Q: What does PBEsol give for intermetallic AlCu (Pmmn) ((010) in-plane biaxial strain of +2.4%)?
A: The density of states within about 0.2 eV of the Fermi level is 0.282 states/eV per atom and the mean Fermi velocity is 8.192 10⁵ m/s.

Q: What does r2SCAN give for BaSrHf2O6 (Imm2)?
A: The lattice constant a is 5.838 Å, the lattice constant b is 8.226 Å, the lattice constant c is 5.847 Å, the density is 8.018 g/cm³, the mean distance to the nearest neighbour is 2.191 Å and the shortest distance from Sr to its first shell of neighbours is 2.623 Å.

Task: estimate the rev-vdW-DF2 result for SnPt₂S₃Se₃ (P3m1).
Answer: computed band gap 0.19 eV

Q: What does LDA give for low cristobalite (SiO₂)?
A: The hole mass (harmonic mean over directions) is 1.947 m_e.

Q: What does PBEsol give for KNaGa₂Te₄ (potassium sodium gallium telluride) (I422)?
A: The volume is 29.3 Å³/atom.

Task: estimate the r2SCAN result for Sn₂Ge₂SeS₂Te (Pm) (Pm chemical order, 22% hetero-pairs) (remark: doubtful: it includes the strain energy of another functional's geometry).
Answer: energy relative to the Pm order with 67% unlike pairs 3.500 meV/atom

Task: estimate the PBE result for NbRuO₄ (niobium ruthenium oxide) (P2₁/c) (under 4 GPa pressure).
Answer: volume 10.2 Å³/atom

Task: estimate the LAK result for InAl₅As₂Sb₄ (P3m1).
Answer: hole mass (harmonic mean over directions) 0.213 m_e

As measured, CaTiO3 (orthorhombic perovskite, Pnma) has a smallest direct gap of 3.5 eV (Gamma-Gamma, approximate).
Task: estimate the PBE0 result for cubic CaTiO₃ (Pm3̄m).
Answer: computed smallest direct gap 4.550 eV

Q: What does rev-vdW-DF2 give for MoReSe₄ (molybdenum rhenium selenide) (P6̄m2)?
A: The formation energy is -0.37 eV/atom.

Task: estimate the PBEsol result for intermetallic MnFe₂ (C2/m) (uniaxial [100] strain of -1.5%) (remark: doubtful).
Answer: longest distance from Mn to its first shell of neighbours 2.450 Å and mean transverse strain 0.286 %

Q: What does PET-OMat-S (machine-learned potential) give for KYSTe (R3m)?
A: The volume is 30.8 Å³/atom.

Task: estimate the PBEsol result for cubic PbZrO₃ (remark: doubtful: it includes the strain energy of another functional's geometry).
Answer: formation energy -2.49 eV/atom

Q: What does vdW-DF-cx give for cubic perovskite GeTiO₃?
A: The shear modulus (Hill average) is 89.07 GPa, the Young's modulus (Hill average) is 231.7 GPa, the elastic constant C11 is 339.8 GPa, the elastic constant C12 is 120.5 GPa and the elastic constant C44 is 77.48 GPa.

Q: What does LDA give for Cd2SSe (P4/mmm) (at 8 GPa)?
A: The volume is 18.9 Å³/atom.

Q: What does PBEsol give for bcc Cu?
A: The density of states within about 0.2 eV of the Fermi level is 0.309 states/eV per atom, the mean Fermi velocity is 10.89 10⁵ m/s, the elastic constant C11 is 157.8 GPa, the elastic constant C12 is 167.6 GPa and the elastic constant C44 is 115.0 GPa.